At the DFT-HSE06 level, Re on Ge's site in Ge4SeS3 (space group P-1) (an ordered alloy, on the 2i site with 2 S + 1 Se neighbours at a mean 2.48 Å) shows a shortest Re–S bond length, q = +1 of 2.37 Å, an off-center displacement of Re (charge state +1) of 0.83 Å, a shortest Re–S bond length, q = 0 of 2.37 Å, an off-center displacement of Re (charge state 0) of 0.90 Å, a shortest Re–S bond length, q = -1 of 2.36 Å and an off-center displacement of Re (charge state -1) of 0.89 Å.